DFT results

When Ni₃AgCuGa₃ (space group Pmm2, orthorhombic) ((100) in-plane biaxial strain of +0.75%) is calculated with r²SCAN, the longest Ga–X distance (X = first-shell neighbor) is 2.860 Å and the relative change in the (100) interplanar spacing is -0.786 %.

We ran r²SCAN on BaSrRhGe (space group R3m, rhombohedral) (ε_biax = -3% in the (0001) plane, all other strains zero) and found that its electronic density of states near the Fermi level (within about 0.2 eV) is 0.970 states/eV per atom, its strain energy is 19.48 meV/atom and its mean in-plane stress σ_∥ (positive = tensile) is -3.117 GPa.

We ran MS-B86bl on YTi₂Ru₃ (space group P4/mmm, tetragonal) (remark: doubtful: it includes the strain energy of another functional's geometry) and found that its formation energy per atom is -0.58 eV per atom.

We ran rVV10 on InSbSe₄ (space group C2/m, monoclinic) and found that its formation energy per atom is -0.19 eV per atom.